Q: What does HSE06 on r2SCAN geometries give for a Zn atom (bonded to 6 O; 3.46 Å from the defect) at an O vacancy (charge +2; the missing O was bonded to 2 In and 2 Ga; nearest metals Ga at 2.0 Å, Ga at 2.3 Å, In at 2.5 Å, In at 2.5 Å and Ga at 3.0 Å) in amorphous InGaZnO4 (cooled at 3 K/ps) (remark: such values missed their lab check; a learned potential made the glass)?
A: The ⁶⁷Zn quadrupole coupling C_Q (eQV_zz/h) is 10.1 MHz.

Q: What does PBEsol + Boltzmann transport give for C15 LuAl₂ (remark: the same calculation in r2SCAN missed its lab check)?
A: The intrinsic (phonon-limited) resistivity ρ at 295 K is 24.3 uOhm cm, the intrinsic (phonon-limited) resistivity ρ at 373 K is 31.2 uOhm cm and the intrinsic (phonon-limited) resistivity ρ at 673 K is 54.2 uOhm cm.

Q: What does ωB97M-V/SMD//B3LYP-D4 give for the first intermediate in the aqueous cleavage of the Si-O bond of Si(OH)2F-OSiH3 (a cluster model of SiO2) by NH3 (3 further explicit waters, etchant at 1 mol/L, associative path; at this point: adduct)?
A: The Wiberg bond index of the Si–O bond to the leaving group is 0.67, the intrinsic atomic orbital (IAO) charge on the Si center is 1.90 e, the IAO charge on the leaving O is -1.03 e and the Wiberg bond order (WBO) of the new silicon–nitrogen bond is 0.42.

Task: estimate the PBEsol on r2SCAN+rVV10 geometries result for a shorted capacitor of wurtzite Ga0.67Sc0.33N (0001) between Al(111) electrodes (8 cation planes thick, ordered alloy with zigzag chains of the rarer cation, fcc Al strained to fit the film, single domain) (remark: not checked against measurements; an electrode reconstructed; an interface reacted).
Answer: out-of-plane E-field in the film (negative if depolarizing) 1.2 MV/cm

Task: estimate the r2SCAN + T-matrix and Boltzmann transport result for interstitial F in diamond cubic Si (space group Fd-3m) (charge -1, no free-carrier scattering, 1e20 defects/cm³, 300 K, relaxation-time approximation) (remark: this method missed its lab check on dopants that give free carriers).
Answer: frequency up to which the spectral thermal conductivity integrates to 50% of κ_lat 1.7 THz and MFP at the 50% point of the phonon thermal conductivity accumulation function 1500 nm

Task: estimate the HSE06 result for missing O atom with 2 Cl atoms added, near the boundary of amorphous Al₂O₃ on amorphous InGaZnO₄ (in the amorphous Al₂O₃, 0.6 Å away from interface 1) (remark: one site in one model; a metastable level; the glass itself may hold the carrier; this method missed its lab check).
Answer: Fermi level above the amorphous InGaZnO₄ VBM at which charge states +1 and 0 have equal formation energy 0.57 eV

Task: estimate the optB88-vdW//r2SCAN+rVV10 result for the reaction O-H* + Hf(NMe2)4 → O-Hf(NMe2)3* + HNMe2 (Hf(NMe2)4 = tetrakis(dimethylamido)hafnium) at a full inhibitor layer of 1,2,4-triazole (bound by triazole + OH* → C2H2N3* + H2O; 3.4 per nm²), less one molecule per cell, on amorphous SiO₂ with 4.1 OH/nm² (1.45 nm² periodic slab model) (remark: not checked against measurements; from a constrained structure, not a true saddle; one patch of a glass that a learned potential made; the slab has a lower form).
Answer: transition-state energy relative to the separated reactants -1.69 eV

Q: What does CCSD(T)//PBE0-D3(BJ) give for the gas-phase reaction SnCl(NH2)3 → SnCl(NH2)2 + NH2 (remark: not checked against measurements)?
A: The DH_298 (bond dissociation enthalpy) is 307.8 kJ/mol.

Q: What does G₀W₀@r2SCAN + r2SCAN+rVV10 relaxation energies give for a Re-for-Mo substitution (ReMo) in 2H-molybdenum disulfide (remark: spin-orbit coupling matters here, and is left out; less sure for a partly filled d or f shell; a charge may not be stable; a doubtful quasiparticle; not converged with the cell's size; not checked against measurements)?
A: The (-1/0) acceptor level above the valence band is 1.48 eV.

Task: estimate the DD-r2SCAN result for In on Ga's site next to a vacancy of Ga in β-Ga2O3 (space group C2/m) (in its lowest form at each charge) (remark: the supercell may bias an open shell's anisotropy; not checked against measurements).
Answer: algebraically smallest eigenvalue of Pij, the elastic dipole tensor, in the -2 charge state with EF at the valence-band edge (positive if the crystal expands) -2.3 eV, P2 (principal elastic dipole components ordered P1 ≤ P2 ≤ P3, positive = expansive), q = -2, EF = E_VBM 12.8 eV and largest eigenvalue of the defect force-dipole tensor at charge -2, with the Fermi level at the valence band edge (positive when the defect expands the lattice) 17.0 eV

Task: estimate the r2SCAN-D4//ωB97X-D3(BJ) result for the gas-phase dissociation BCl(NMe3) → BCl + NMe3 (remark: not checked against measurements).
Answer: 0 K bond dissociation energy 0.63 eV

Q: What does r²SCAN give for a freestanding 0.84-nm-thick (001)-oriented thin film of nickel monosilicide (space group Pnma) (slab of 12 atomic layers cleaved to leave Si 0.59 Å above the underlying Ni plane on each face, upper face carrying an ordered array of 5.9 N adatoms per nm²)?
A: The relaxed interlayer spacing d_1,2 (layers numbered from the top) is 0.776 Å, the relaxed interlayer spacing d_2,3 (layers numbered from the top) is 0.640 Å and the relaxed interlayer spacing d_3,4 (layers numbered from the top) is 0.492 Å.

Task: estimate the optB88-vdW//rev-vdW-DF2 result for the reaction Mo(NH2)F3* → MoF3* + NH2* on Mo/N-terminated β-Mo2N(001) (remark: the same calculation in rev-vdW-DF2 missed its lab check).
Answer: ETS − EIS, with the adsorbed reactant as initial state 1.17 eV

Task: estimate the r²SCAN result for glide on (111) with slip vector 1/2[11̄0] in indium phosphide (space group F4̄3m) (shuffle set, p = 2×10²⁰ cm⁻³).
Answer: length of the slip vector, b 4.177 Å

Q: What does HSE06 on r2SCAN+rVV10 geometries give for the (100) 180° DW in polar Pca21-phase ZrO₂ (with the tetragonal pattern reversed and the polar layers in register, strained across the polar axis by 0% along a and -3% along b) (remark: not checked against measurements)?
A: The computed VBM–CBM gap (of a single domain, on the supercell's k-mesh) is 5.44 eV, the computed VBM–CBM gap (with the walls, on the supercell's k-mesh) is 5.28 eV, the ΔEv (relative to single domain) is 0.11 eV and the conduction band edge energy referenced to the single-domain conduction band edge is -0.05 eV.

Q: What does scalar-relativistic LDA give for a neutral Cs atom interacting with a neutral Os atom in vacuum (head-on impact, CM-frame energies, lowest electronic state obtained) (remark: not checked against measurements; lacks spin-orbit coupling, which matters here)?
A: The classical turning point at 1 eV is 1.980 Å, the classical turning point at 3 eV is 1.891 Å, the classical turning point at 10 eV is 1.727 Å, the classical turning point at 30 eV is 1.524 Å and the classical turning point at 100 eV is 1.262 Å.

Task: estimate the r2SCAN + transition-state theory with r2SCAN vibrations result for an Al interstitial (Alᵢ) in Mo₃Al₈ (space group C2/m) (β = 101°) (remark: this method missed its lab check on diffusion in compounds; the barrier is too low for transition-state theory).
Answer: log10 Dd ∥ b (defect diffusivity in cm²/s, T = 300 °C) -3.7

Q: What does PW6B95-D3(BJ) on a saddle from the learned potential OrbMol-v2 give for the gas-phase ligand exchange RuOF4 + Si2H6 → RuH(O)F3 + SiH3SiH2F (remark: not checked against measurements; DFT didn't confirm this saddle)?
A: The singlet TS electronic energy with respect to the isolated reactants is 17.4 kJ/mol.

Q: What does rev-vdW-DF2 give for Ru(PF₃) on CO-precovered Ru(0001) (5.9 CO/nm²) (periodic surface cell of 1.02 square nanometres)?
A: The adsorbate net charge from Bader charge analysis is 0.44 e, the change in surface work function after adsorption is -0.04 eV and the highest harmonic vibrational frequency of the adsorbate is 838 1/cm.

Q: What does DD-r2SCAN give for the Al interstitial (Alᵢ) in diamond (carbon) (in the lowest-energy configuration along its migration path) (remark: the same calculation in r2SCAN missed its lab check)?
A: The relaxation volume in charge state +1 with the Fermi level at the valence band maximum is 15.1 Å^3 and the relaxation volume for q = +1, EF at the CBM is 15.9 Å^3.

Q: What does r2SCAN+rVV10 give for 1-hexyne adsorbed on pristine Mo(110) (1.12 nm² periodic slab model)?
A: The shortest distance from the molecule's C to the surface's Mo is 2.14 Å, the adsorption-induced strain of the molecule's most stretched C–C bond is 18 % and the net QTAIM (Bader) charge of the adsorbed species is -1.24 e.

Q: What does rev-vdW-DF2 give for SiCl₂CH₃/RuSi(110) (CsCl-type, Ru/Si-terminated)?
A: The adsorbate net charge from Bader charge analysis is -0.04 e, the ΔΦ upon adsorption (1 adsorbate per 0.97 nm²) is -0.03 eV and the highest harmonic vibrational frequency of the adsorbate is 3030 1/cm.

Task: estimate the r2SCAN-D4//ωB97X-D3(BJ) result for dissociative electron capture by gaseous SiF₂Br to give SiF₂ + Br⁻ (remark: not checked against measurements).
Answer: 0 K thermochemical threshold energy -1.01 eV

Q: What does r²SCAN give for a Zn atom (bonded to 4 O; 3.71 Å from the defect) at interstitial H (charge -1; as a hydroxyl; nearest metals Ga at 2.5 Å, Ga at 2.6 Å, Ga at 2.9 Å, Ga at 3.0 Å and Zn at 3.2 Å) in In-Ga-Zn oxide (amorphous, 1:2:1 metal atomic ratio) (remark: such values missed their lab check; a learned potential made the glass; metals trap two of the electrons, and in HSE06 such forms are almost never as stable as charge +1)?
A: The ⁶⁷Zn quadrupole coupling C_Q (eQV_zz/h) is 16.4 MHz and the η (EFG) is 0.68.

Task: estimate the detailed balance with unit sticking on rev-vdW-DF2 result for CH₃CH(CH₃)CH₃/RhAl(110) with mixed Al/Rh termination (remark: this method missed its lab check on binding energies).
Answer: log10 k_des (s⁻¹) at 200 °C 10.6, log10 k_des (s⁻¹) at 300 °C 11.4 and log10 k_des (s⁻¹) at 400 °C 11.9

Task: estimate the scalar-relativistic PBE0 result for an isolated pair of neutral Ni and Cu atoms (lowest electronic state found, classical scattering by the repulsive part of the potential, by centre-of-mass energy) (remark: not checked against measurements).
Answer: σm at 100 eV 3.36 Å², σm at 300 eV 2.11 Å², σm at 1000 eV 1.11 Å² and σm at 3000 eV 0.580 Å²

Q: What does r2SCAN+rVV10 on rescaled rev-vdW-DF2 geometries give for one Pt atom filling a single Cu vacancy 1.0 Å beneath the Al-terminated (001) facet of CuAl₂ (θ) (remark: the same calculation in rev-vdW-DF2 missed its lab check on pure metals)?
A: The substitutional formation energy E_form (Pt supplied by solid platinum, Cu removed to solid copper) is -2.20 eV and the energy of the impurity at this site relative to the same kind of site 3.5 Å deep (negative means more stable here) is -0.30 eV.

Q: What does r2SCAN+rVV10 give for single Pd atom on freestanding 1T-PtS₂ monolayer with two S vacancies at nearest sites on opposite faces (remark: not checked against measurements; the empty opening is metastable)?
A: The permeation barrier across the sheet, referenced to the landing site is 2.33 eV.

Task: estimate the CCSD(T)//ωB97X-D3(BJ) result for the gas-phase ligand exchange RuCl4 + SiH3N(CH3)2 → Ru(N(CH3)2)Cl3 + SiH3Cl (remark: not checked against measurements; a ground state's spin is unsure).
Answer: enthalpy of reaction at 298 K -99.3 kJ/mol

Q: What does a collision-limit estimate on CCSD(T)//PBE0-D3(BJ) give for the gas-phase reaction BMe2(NC4H8) → BMe2 + NC4H8 (NC4H8: pyrrolidino) (remark: not checked against measurements)?
A: The upper-limit estimate of log10(k∞ / s⁻¹) at T = 200 °C is -37.2, the upper-limit estimate of log10(k∞ / s⁻¹) at T = 300 °C is -27.1 and the upper-limit estimate of log10(k∞ / s⁻¹) at T = 400 °C is -20.0.

Task: estimate the r2SCAN + dilute-defect thermodynamics result for a Si-on-Pd antisite (SiPd) in palladium monosilicide (space group Pnma) (remark: not checked against measurements).
Answer: effective defect formation energy E_f,eff from the local Arrhenius slope of concentration at 300 °C, stoichiometric compound 1.45 eV, Arrhenius formation energy at 300 °C in Pd-rich material (0.2 at.% excess Pd) 3.07 eV and Arrhenius formation energy at 300 °C in Si-rich material (0.2 at.% excess Si) -0.01 eV

Q: What does ωB97M-V//ωB97X-D3(BJ) give for gaseous SnH2Br (name: bromodihydridotin) (remark: not checked against measurements)?
A: The vertical ionization potential is 8.60 eV, the adiabatic IP is 7.71 eV, the EA_vert is 1.90 eV, the AEA is 2.60 eV and the anion vertical electron detachment energy (VEDE) is 3.07 eV.